bare Si(001)-2×1, reaction Al(CH3)3(g) → Al(CH3)2* + CH3* (dissociative adsorption; the two halves go to neighbouring atoms of two dimers in one row) at whichever two nearby dimer atoms give the lowest path (bare Si and bare Si), computational cell spanning 2.36 nm^2 by r²SCAN+rVV10 (remark: its k-points omit Γ, so the gap may be too wide) => vacuum-referenced highest occupied level of the unreacted slab -5.35 eV, position of the initial slab's lowest empty electronic state relative to E_vac -4.77 eV
low-cristobalite SiO2(101) with 4.9 NH2 per square nanometre, etch step (*O)3SiF + HF(g) + HF(g) → (*O)2SiF2 + *OH + HF(g) (HF breaking the Si-O back bond, with a second HF as the proton's relay), lateral cell size: 1.63 nm² by r²SCAN+rVV10 (remark: the surface is metastable, as it has a lower form) => vacuum-aligned HOMO level of the starting slab -5.86 eV, lowest unoccupied orbital energy of the initial slab on the absolute vacuum scale -0.60 eV, top of the slab's occupied states relative to vacuum at the end of the step, with any evolved gas removed -6.02 eV, lowest unoccupied orbital energy ε_LUMO of the slab relative to E_vac (post-step, any volatile product removed) -0.76 eV
4H-SiC(11-20) with all other surface sites terminated by H, reaction CH3Cl(g) → CH3* + Cl* (dissociative adsorption; CH3 goes to the C atom and Cl to the Si atom) at two bonded surface atoms (bare Si and bare C), computational cell spanning 1.07 nm^2 by r²SCAN+rVV10 (remark: its k-points omit Γ, so the gap may be too wide) => vacuum-referenced highest occupied level of the unreacted slab -5.05 eV, position of the initial slab's lowest empty electronic state relative to E_vac -3.04 eV
amorphous Si3N4 with surface concentrations [F] = 4.3 nm⁻² and [NH] = 4.3 nm⁻², etch step (*N)SiF3 + CH3F(g) → *N(CH3) + SiF4(g) (CH3F breaking the last Si-N back bond; once the site has reacted with 2 HF), at the silicon atom originally bound to fluorine at 1.57, 1.58 and 1.58 Å and to nitrogen at 1.67 Å, with the 1.67 Å bond being cleaved, 1.16 nm² slab model by r²SCAN+rVV10 (remark: its edge-sharing tetrahedra may be unusually reactive; one patch of a glass that a learned potential made; one site of one small amorphous model; the surface is metastable, as it has a lower form) => top of the slab's occupied states relative to vacuum at the end of the step, with any evolved gas removed -5.73 eV, lowest unoccupied orbital energy ε_LUMO of the slab relative to E_vac (post-step, any volatile product removed) -1.53 eV, dipole moment change Δμz per cell (z pointing out of the surface, after minus before the step, any volatile product removed) 0.30 e Å
(10-10) surface of GaN with one NH2 group on each outermost gallium atom and one hydrogen atom on each outermost nitrogen atom, reaction N-H* + GaCl3 → N-GaCl2* + HCl (first ligand exchange), computational cell spanning 0.99 nm^2 by r²SCAN+rVV10 => vacuum-referenced highest occupied level of the unreacted slab -5.08 eV, position of the initial slab's lowest empty electronic state relative to E_vac -2.52 eV, top of the slab's occupied states referenced to vacuum after the step once any gaseous product has left -6.46 eV, lowest unoccupied eigenvalue of the final-state slab (E_vac = 0, any gas-phase product removed) -3.89 eV
amorphous Si2N2O with 1.7 NH2, 3.4 OH and 3.4 NH per nm², reaction NH2* + H2S → SH* + NH3 (surface group's replacement), computational cell spanning 1.18 nm^2 by r²SCAN+rVV10 (remark: its edge-sharing tetrahedra may be unusually reactive; one patch of a glass that a learned potential made) => top of the slab's occupied states referenced to vacuum after the step once any gaseous product has left -5.87 eV, lowest unoccupied eigenvalue of the final-state slab (E_vac = 0, any gas-phase product removed) -1.42 eV, change in slab dipole per cell along the outward normal from before to after the step, once any volatile product has left -0.18 e Å
adsorbate-free rutile SnO2(110), etch step *Sn + *OH + HF(g) → *Sn-F + H2O(g) (HF turning OH into H2O; once the site has reacted with 1 HF), lateral cell size: 1.29 nm² by r²SCAN+rVV10 (remark: sensitive to the slab's thickness) => vacuum-aligned HOMO level of the starting slab -7.89 eV, lowest unoccupied orbital energy of the initial slab on the absolute vacuum scale -6.44 eV, top of the slab's occupied states relative to vacuum at the end of the step, with any evolved gas removed -8.32 eV, lowest unoccupied orbital energy ε_LUMO of the slab relative to E_vac (post-step, any volatile product removed) -7.01 eV